First-principles data

Calculations on Cs1 Mg1 P1 (#129) with HSEsol yield an ε<sub>s</sub> of 10.7.

With HSEsol, we obtain for zinc-blende GaAs (F-43m) an ε<sub>s</sub> of 12.7. When it is measured, the static permittivity is 13 (300 K).

Calculations on Bi2NiO6 (P312) with r2SCAN+U yield an ε<sub>s</sub> of 32.3.

With r2SCANh, we obtain for Mg3ZnSe4 (Pmn21) an ε<sub>s</sub> of 7.2.